Computed values

According to r2SCAN+rVV10, Bi6BrNi (Cm, No. 8) has a formation enthalpy of -0.10 eV/atom. According to r²SCAN, KScS2 (R-3m) has a formation enthalpy of -2.03 eV/atom.